Simulation summary

Compound, Symmetry, System, Functional, Remark, Result, experimental value
Th3P4-type titanium(IV) nitride, -, -, r²SCAN, -, net magnetization 0.00 μB per atom, -
Ni4Sb, I4/m, -, r²SCAN, -, theoretical density 9.78 g/cm³; formation energy with respect to competing phases 52 meV per atom; E_coh 4.28 eV per atom; density of states at the Fermi level 0.79 per eV per atom, -
"SnS with 50% SnSe, doped with 10^19.6 cm⁻³ Ag, grown at 650 °C with anion share 1", -, -, r²SCAN, -, log10 of the p-type carrier density in 1/cm³ 20.34; base-10 logarithm of the compensating charge per cubic centimeter 15.86; dopant supersaturation -0.0942 eV, -
thorium nitride fluoride (ThNF), R-3m, -, vdW-DF3-opt2, -, net magnetization 0.00 μB per atom, -
HfTl, P-3m1, -, r²SCAN, -, mean atomic volume 24.9 Å³/atom, -
rock-salt strontium sulfide, Fm-3m, -, r²SCAN, -, formation energy from the elements -2.46 eV per atom, "formation enthalpy = -113.1 kcal/mol, or -2.452 eV/atom (298 K)"
BaLu2O4, Fd-3m, -, r²SCAN, -, formation energy from the elements -3.53 eV per atom, -
Au3NbSe4, P-43m, -, "derived from HSE06, and from the study of doping limits (r²SCAN+rVV10, against HSE06's band edges)", -, width of the Fermi-level window between the doping limits 1.05 eV, -
(021)-oriented AuH2Pd3 surface, Cmmm, -, r²SCAN+rVV10, -, work function φ 5.50 eV, -
(001)-oriented Ru3Ta6Y surface, P4/mmm, -, r²SCAN, -, surface energy per unit area 1.75 J/m², -
CaClO2Sc, C2/m, -, r²SCAN, -, self-trapped hole level depth 1.94 eV; hole self-trapping energy 0.66 eV, -
"beryllium-doped BAs with a dopant concentration of 10^19.3 cm⁻³, annealed at 750 °C after growth at 750 °C, an anion share of 1 and a hydrogen partial pressure of 10^−2 bar", -, -, r²SCAN, -, log10 of the p-type carrier density in 1/cm³ 19.30; acceptor binding energy 0.0464 eV; dopant supersaturation 0.0618 eV, -
"Al2O3: α-Al2O3 with 1 Hf and 1 Mg added, and 3 Al removed, in charge state −1, structure 12ade1", -, -, PBEsol, -, energy referenced to the starting point 0.99 eV, -
pseudowollastonite (CaSiO3), C2/c, -, r²SCAN, -, calculated E_gap 5.45 eV, -
"4H-SiC, doped with 10^19.5 cm⁻³ Al, grown at 1800 °C with anion share 0.7", -, -, HSE06 with charged-cell correction, -, acceptor binding energy 0.213 eV, -
"beryllium-doped GaAs with a dopant concentration of 10^19.83 cm⁻³, grown at 875 °C and anion share 0.6", -, -, HSE (33% exact exchange) defect energies in mass action, -, log10 of the p-type carrier density in 1/cm³ 19.83; base-10 logarithm of the equilibrium solubility in cm⁻³ 20.08; dopant supersaturation -0.123 eV, -
GeMnTh, P4/nmm, -, r²SCAN, -, formation energy from the elements -0.57 eV per atom, -
CF2Ho2, P-3m1, -, HSE, 4f levels left out, calculated E_gap 1.97 eV, -
BaCl2·H2O, Pnma, -, r²SCAN, -, self-trapped hole level depth 3.07 eV; hole self-trapping energy 1.04 eV, -
Ge primary knock-on atom in SiC strained by −2%, -, -, GGA-PBEsol, -, FP formation energy 16.0 eV, -
BaLu4Rh5, P4/mmm, -, GGA-PBE, -, net magnetization 0.00 μB per atom, -
beta-strontium cyanamide, -, H_i defect, r²SCAN, -, H binding energy (one added atom) -1.84 eV; lattice volume expansion due to a single hydrogen interstitial -0.5 Å^3; net spin moment change of the simulation cell after inserting one hydrogen atom 1 μB, -
thorium monoxide (ThO), P4/nmm, -, r²SCAN+rVV10, -, theoretical density 9.00 g/cm³; E_coh 7.43 eV per atom, -
NbPbSe2, P-6m2, -, r²SCANh, -, mean atomic volume 24.5 Å³/atom, -